DFT results

crystal, symmetry, system, functional, remark, result, expt.
orthorhombic GdBrCl₂, "Cmcm, no. 63", -, r²SCAN+rVV10, the magnetic order is undecided, maximum atomic magnetic moment μ_max 6.98 μ_B; magnetisation μ0M 0.80 T; ferromagnetic stabilization energy relative to the lowest competing magnetic order 0.0 meV per magnetic atom, -
zavaritskite (BiOF), P4/nmm, -, HSE06, -, computed direct gap Eg^dir 4.55 eV, band gap = 3.6 eV (direct)
"SiO₂ (ATO, 250 K, 6 bar)", -, Kr alone, VASP (PBE-D3), -, guest diffusion barrier 0.290 RT; log10(KH [mmol g⁻¹ bar⁻¹]) 1.64, -
tetragonal Al₄Ba(110), "I4/mmm, no. 139", -, r2SCAN, -, surface formation energy 0.93 J m-2, -
NpGe3, P4/mmm, -, r2SCAN, -, density ρ 9.83 g/cm³; energy relative to competing phases 31 meV per atom; E_coh 4.35 eV atom⁻¹; electronic DOS g(EF) 0.63 per eV per atom, -
Ni6InSbH2, Fm-3m, no spin, r2SCAN, -, density ρ 9.43 g/cm³; E_coh 3.87 eV atom⁻¹; electronic DOS g(EF) 0.657 per eV per atom, -
cubic Rh₂ScCa(110), "Fm3̄m, no. 225", -, r2SCAN, -, workfunction 3.39 eV, -
orthorhombic Co₄Th₄Ba(001), "Pmmn, no. 59", no spin, r²SCAN+rVV10, -, surface formation energy 0.40 J m-2, -
"InP: InP with 3 P removed, in charge state +1, structure 7316fd", -, -, r2SCAN, -, energy relative to the starting structure -0.26 eV, -
monoclinic ordered Pb₃I₃.₅Br₃.₅, "C2/m, no. 12", -, r²SCAN+rVV10, -, computed electronic band gap 1.99 eV, -
tetragonal TaLuO₄, "I4₁/a, no. 88", -, r2SCAN, -, heat of formation -3.51 eV atom⁻¹, -
"MgO: MgO with 1 B and 2 H added, and 1 Mg removed, in charge state +1, structure 54b2a8", -, -, our DFT code (PBEsol), -, energy relative to the starting structure -2.12 eV, -
fluorite-type MgF₂, -, -, r2SCAN, -, magnetic moment 0.00 μB/atom, -
"HfO2: the (−111) surface of monoclinic HfO2 with 4 H added and 1 O removed, structure 123540", -, -, our DFT code (PBEsol), -, energy relative to the starting structure -0.42 eV, -
monoclinic Zr₃ICl₂, "C2/m, no. 12", -, vdW-DF-cx, -, heat of formation -1.19 eV atom⁻¹, -
"CuGaO₂ containing 10^16 Na atoms/cm³, grown at 1100 °C, anion richness 1 (0 = anion-poor, 1 = anion-rich) and copper share 1", -, -, our DFT code (r²SCAN), -, log₁₀ of the valence-band hole concentration in cm⁻³ 20.16; log10 of the compensating charge density in cm⁻³ 16.17; log10 dopant solubility [cm^-3] 20.49; solute supersaturation Δμ -1.24 eV, -
triclinic ordered W₀.₅Mo₀.₅O₃, "P1̄, no. 2", -, r²SCAN+rVV10, -, density ρ 6.16 g/cm³; energy relative to competing phases 5 meV per atom; E_coh 6.14 eV atom⁻¹, -
H in Mo with 10 ppm Sc at 220 °C and +0.8 GPa, -, -, PBE with harmonic transition-state theory and trapping, positive pressure is hydrostatic tension, log10(D_app [m²/s]) -8.313; common logarithm of the permeability in mol/(m s √Pa) -14.69, -
tetragonal Ca₂BaTe₃, "I4/mmm, no. 139", -, r²SCAN+rVV10, -, magnetic moment 0.00 μB/atom, -
hexagonal BiZrH, "P6̄m2, no. 187", -, r²SCAN+rVV10, -, heat of formation -0.55 eV atom⁻¹, -
monoclinic AuSrN, "C2/m, no. 12", -, r²SCAN+rVV10, -, heat of formation -0.56 eV atom⁻¹, -
orthorhombic Fe₄ErGe₂, "Pnnm, no. 58", -, r2SCAN, -, cell volume per atom 14.8 Å³ per atom, -
cubic BiPbPt, "F4̄3m, no. 216", -, r²SCAN+rVV10, -, heat of formation -0.17 eV atom⁻¹, -
InTeBr, P21/c, (20-1) surface, r²SCAN+rVV10, -, surface formation energy 0.19 J m-2, -